DFT results

When HfZr2C (C2/c, No. 15) is calculated with r2SCAN, the mean bond length at the Zr site for 2-fold coordination is 2.290 Å and the mean bond length at the Hf site for 2-fold coordination is 2.261 Å.